crystal; symmetry; case; functional; surface energy σ [J/m2]
Ba2SrSb2; P-3m1; (11-20) surface, 8.6 Å film; r2SCAN; 0.46